LDA run on TiSiC2 (P63mc) finished: directionally averaged hole effective mass (harmonic mean) = 0.624 m₀
r2SCAN run on SrCaO2 (R-3m), +1% (0001) biaxial strain finished: directionally averaged hole effective mass (harmonic mean) = 0.960 m₀, elastic strain energy = 1.801 meV/atom, mean in-plane stress (negative in compression) = 2.042 GPa
r2SCAN run on Cd5ZnS2Te4 (Cm), -1.5% (001) biaxial strain finished: directionally averaged hole effective mass (harmonic mean) = 0.249 m₀, elastic strain energy = 3.930 meV/atom, mean in-plane stress (negative in compression) = -1.264 GPa
r2SCAN+D4 run on C4O2Se4 (P21/c) finished: directionally averaged hole effective mass (harmonic mean) = 3.158 m₀
r2SCAN run on InGa2Al3Sb6 (R3) finished: directionally averaged hole effective mass (harmonic mean) = 0.138 m₀, G_Hill = 30.81 GPa, E_VRH = 77.35 GPa, elastic stiffness c11 = 98.46 GPa, elastic stiffness c12 = 35.24 GPa
PBEsol run on InAlP2 (P-4m2) finished: directionally averaged hole effective mass (harmonic mean) = 0.248 m₀
mTASK run on C5FeO5 (C2/c), at p = 4 GPa (remark: doubtful) finished: directionally averaged hole effective mass (harmonic mean) = 7.189 m₀
vdW-DF-C09 run on AsS2 (C2/m), under uniaxial strain of +1% in the [010] direction finished: directionally averaged hole effective mass (harmonic mean) = 0.376 m₀
r2SCAN run on perovskite potassium nickel trifluoride (Pm-3m), -1.5% (001) biaxial strain (remark: doubtful) finished: directionally averaged hole effective mass (harmonic mean) = 7.362 m₀
r2SCAN+D3(BJ) run on C13H12N2O2 (P-1) (remark: doubtful) finished: directionally averaged hole effective mass (harmonic mean) = 4.248 m₀
revTPSS run on ZrTiFe2Ir2Al2 (P-4m2) finished: directionally averaged hole effective mass (harmonic mean) = 0.286 m₀
HLE16 run on C2H6N10O2 (P-1), at p = 4.5 GPa (remark: doubtful) finished: directionally averaged hole effective mass (harmonic mean) = 3.648 m₀
LDA run on Sr2Ca4SeTe5 (C2/m), under uniaxial strain of +2% in the [010] direction finished: directionally averaged hole effective mass (harmonic mean) = 0.333 m₀
LDA run on C10H4Cl2N4Se4 (P21/c) (remark: doubtful) finished: directionally averaged hole effective mass (harmonic mean) = 2.345 m₀
vdW-DF run on SnSiO3 (Cmcm) (remark: doubtful: it relaxed to a cell whose proportions differ from the given one's by over 8%) finished: directionally averaged hole effective mass (harmonic mean) = 0.294 m₀
SCAN run on PbNi2Br6 (P-31m) finished: directionally averaged hole effective mass (harmonic mean) = 2.248 m₀, largest single-site spin moment (m_max) = 1.564 Bohr magnetons